Simulation summary

Ru(0001) (clean surface), surface Ru atom (bonded to 9 Ru, and to N of the adsorbate; 0.1 Å above the adsorbate-free surface's top heavy atom; one of 4 alike) beside reacted Ta(NMe2)5 (split into C8H24N4Ta (on Ru) and C2H6N (on Ru)), coverage 0.99 per nm²
functional: r2SCAN ΔSCF on r2SCAN+rVV10 geometries
remark: its lab check passed, but had no case like this; other products may be lower
core-level Ru 3d5/2 binding energy (from the Fermi level, calibrated to one measured line): 279.82 eV
core-level Ru 3d5/2 binding-energy shift (relative to the substrate's own line): -0.18 eV
initial-state part of the Ru 3d5/2 shift (relative to the substrate's own line): -0.16 eV
final-state (screening) part of the Ru 3d5/2 shift (relative to the substrate's own line): -0.02 eV